Calculated properties

Q: What does HSE06 + spin-orbit coupling give for Si0.53125Ge0.46875/Ge on Ge(001)?
A: The electron barrier from the first layer into the second is 0.373 eV, the hole barrier from the first layer into the second is -0.303 eV, the computed first layer's gap is 0.646 eV and the computed second layer's gap is 0.716 eV.

Task: estimate the HSE06 + spin-orbit coupling result for the AlxGa1−xN (x = 0.625)–AlxGa1−xN (x = 0.25) heterointerface, strained to In0.125Al0.875N (0001).
Answer: electron barrier from the first layer into the second -0.466 eV, computed first layer's gap 4.459 eV and computed second layer's gap 3.776 eV

Task: estimate the a dielectric-dependent hybrid + spin-orbit coupling result for the LaxBi1−xYO3 (x = 0.5)–BaZrxSn1−xO3 (x = 0.25) heterointerface, strained to BaZr0.25Sn0.75O3 (001) (remark: this method failed a lab check: barrier for electrons).
Answer: electron barrier from the first layer into the second -1.022 eV

Task: estimate the HSE06 + spin-orbit coupling result for the GaAs1−xPx (x = 0.375)–GaAs heterointerface, strained to AlAs (110).
Answer: electron barrier from the first layer into the second -0.115 eV, hole barrier from the first layer into the second -0.115 eV, computed first layer's gap 1.496 eV and computed second layer's gap 1.266 eV

Q: What does HSE06 + spin-orbit coupling give for the MgSe1−xTex (x = 0.875)–HgxCd1−xTe (x = 0.625) heterointerface, strained to CdTe (001)?
A: The electron barrier from the first layer into the second is -1.628 eV, the hole barrier from the first layer into the second is -0.929 eV, the computed first layer's gap is 2.767 eV and the computed second layer's gap is 0.210 eV.

Task: estimate the a dielectric-dependent hybrid + spin-orbit coupling result for the SrSnxTi1−xO3 (x = 0.25)–LaxBi1−xScO3 (x = 0.5) heterointerface, strained to La0.5Bi0.5ScO3 (001) (remark: this method failed a lab check: barrier for electrons).
Answer: electron barrier from the first layer into the second 0.792 eV

Q: What does HSE06 + spin-orbit coupling give for the ZnS1−xSex (x = 0.875)–ZnxCd1−xSe (x = 0.8125) heterointerface, strained to GaAs (001)?
A: The electron barrier from the first layer into the second is -0.208 eV, the hole barrier from the first layer into the second is -0.086 eV, the computed first layer's gap is 2.362 eV and the computed second layer's gap is 2.067 eV.

Task: estimate the HSE06 + spin-orbit coupling result for the GaAs1−xSbx (x = 0.8125)–InAs heterointerface, strained to InAs (110).
Answer: electron barrier from the first layer into the second -0.626 eV, hole barrier from the first layer into the second 0.549 eV, computed first layer's gap 0.377 eV and computed second layer's gap 0.300 eV

Q: What does HSE06 + spin-orbit coupling give for In0.75Ga0.25As/Al0.3125Ga0.6875Sb on GaSb(110)?
A: The electron barrier from the first layer into the second is 1.280 eV, the hole barrier from the first layer into the second is -0.415 eV, the computed first layer's gap is 0.118 eV and the computed second layer's gap is 0.983 eV.

Task: estimate the HSE06 + spin-orbit coupling result for the Hg0.5Cd0.5S0.1875Se0.8125–HgxZn1−xTe (x = 0.0625) heterointerface, strained to CdSe (001).
Answer: electron barrier from the first layer into the second 1.652 eV, hole barrier from the first layer into the second -0.486 eV, computed first layer's gap 0.605 eV and computed second layer's gap 1.771 eV

Task: estimate the HSE06 + spin-orbit coupling result for the AlSb–InxGa1−xSb (x = 0.5625) heterointerface, strained to In0.0625Al0.9375Sb (001).
Answer: electron barrier from the first layer into the second -0.693 eV, hole barrier from the first layer into the second -0.578 eV, computed first layer's gap 1.504 eV and computed second layer's gap 0.233 eV

Q: What does HSE06 + spin-orbit coupling give for In0.6875Al0.3125As/In0.75Ga0.25P on InP(001)?
A: The electron barrier from the first layer into the second is 0.082 eV, the hole barrier from the first layer into the second is 0.253 eV, the computed first layer's gap is 1.003 eV and the computed second layer's gap is 1.337 eV.

Task: estimate the HSE06 + spin-orbit coupling result for the InxAl1−xSb (x = 0.8125)–InAs1−xSbx (x = 0.875) heterointerface, strained to In0.8125Al0.1875Sb (001) (remark: a layer has next to no gap).
Answer: electron barrier from the first layer into the second -0.383 eV, hole barrier from the first layer into the second -0.052 eV, computed first layer's gap 0.423 eV and computed second layer's gap -0.013 eV

Task: estimate the HSE06 + spin-orbit coupling result for the Ge–Si0.0625Ge0.8125Sn0.125 heterointerface, strained to Ge (001).
Answer: electron barrier from the first layer into the second -0.037 eV, hole barrier from the first layer into the second -0.193 eV, computed first layer's gap 0.716 eV and computed second layer's gap 0.486 eV

Task: estimate the HSE06 + spin-orbit coupling result for the In0.0625Al0.5625Ga0.375As–GaAs heterointerface, strained to GaAs (001).
Answer: electron barrier from the first layer into the second -0.317 eV, hole barrier from the first layer into the second -0.294 eV, computed first layer's gap 1.915 eV and computed second layer's gap 1.304 eV

Q: What does HSE06 + spin-orbit coupling give for the InxGa1−xAs (x = 0.5)–InAs1−xPx (x = 0.5) heterointerface, strained to InP (001)?
A: The electron barrier from the first layer into the second is 0.057 eV, the hole barrier from the first layer into the second is 0.125 eV, the computed first layer's gap is 0.652 eV and the computed second layer's gap is 0.834 eV.